First-principles data

Within SevenNet-0 (machine-learned potential), orthorhombic Nb₅Co₄Ru₂Pt (Imm2) (remark: doubtful: the cell and its end members may not have kept one structure) is found to have a mixing energy relative to Nb₅Ru₆Pt and Nb₅Co₆Pt in the Immm structure of -0.522 meV atom⁻¹. Nb5Co5RuPt (Imm2) was studied in HISS (remark: doubtful: it includes the strain energy of another functional's geometry), where its mixing energy relative to Nb₅Ru₆Pt and Nb₅Co₆Pt in the Immm structure equals -564.2 meV atom⁻¹.